rutile germanium dioxide, strontium substitutional on germanium by DFT (r2SCAN) -> Bader charge of the Sr atom in charge state -2 1.56 e
PZT 50/50 (R3m, no. 160), strontium substitutional on lead, at the 3a Wyckoff position with 9 O nearest neighbours, average distance 2.77 Å by DFT (r2SCAN) (remark: this charge state isn't settled) -> Bader charge of the Sr atom in charge state +4 1.67 e, Bader charge of the Sr atom in charge state 0 1.64 e
InAl$_3$As$_4$ (P$\bar{4}$3m, no. 215), strontium substitutional on indium, ordered alloy by DFT (r2SCAN) -> Bader charge of the Sr atom in charge state -1 1.40 e